First-principles data

ErAgTe2 in P-421m
functional: hybrid DFT (HSE06)
volume: 29.2 Å^3/atom